Compound & Symmetry & Case & Functional & Remark & Result \\
\hline
wurtzite Al0.75Sc0.25N with Mg on 8.33% of the cation sites and Ti on 8.33% of the cation sites & - & stress-free, one quasi-random Al28Sc12Ti4Mg4N48 cell & r²SCAN & the same calculation in r2SCAN+rVV10 missed its lab check & piezoelectric coupling coefficient kt^2 19.6 % \\
F-43m SiGe host with aluminum incorporated at 1.56% of the germanium lattice positions (3.7×10²⁰ cm⁻³) & - & ordered alloy supercell, periodic charge-neutral doping, pristine r2SCAN lattice constants, SOC not included & r²SCAN & not checked against measurements & εv − εF 0.186 eV; E_CBM − EF 0.925 eV \\
Al7BN8 & Cm & interstitial Cl, an ordered alloy, with the pure elements as reservoirs & r²SCAN with HSE06 band edges & a lower state may be missing; the guest may have taken a host atom's site; not checked against measurements & formation energy with the Fermi level at midgap 3.07 eV; energetically most favorable charge state, Fermi level halfway between VBM and CBM 1 e \\
a 4-atom Co cluster on monolayer 1T-PtSe2 & - & lowest heaped or upright form & r²SCAN+rVV10 & the heaped form may be barely stable, or a saddle & minimum Co–Co distance within the cluster 2.30 Å; shortest bond length to surface Se 2.28 Å; total Bader charge of the cluster 1.14 e; Hirshfeld net spin population N↑ − N↓ of the cluster 7.1 μB; cluster/support interaction energy with the isolated cluster kept at its adsorbed geometry (positive for attraction) 4.53 eV \\